Simulation summary

crystal; system; functional; remark; O 1s binding energy shift in the initial-state approximation, relative to the O mean in the pristine film [eV]; defect-induced initial-state shift in the O 1s binding energy of the same atom [eV]
amorphous InGaZnO4 with a low mass density of 5.53 g cm⁻³; "O atom (neighbours Ga at 1.93 Å (which has 4 O), Zn at 2.01 Å (4 O), Zn at 2.08 Å (4 O), In at 2.18 Å (5 O); 2.56 Å from the defect) at an O vacancy holding two H (charge 0; as two H on metals; the missing O was bonded to 3 In and 1 Ga; nearest metals Ga at 1.9 Å, In at 2.3 Å, In at 2.4 Å, In at 2.8 Å and In at 3.6 Å)"; r²SCAN; "not checked against measurements; a learned potential made the glass; includes a lasting rearrangement of the glass; with the core hole its sign may differ"; -0.18; -0.80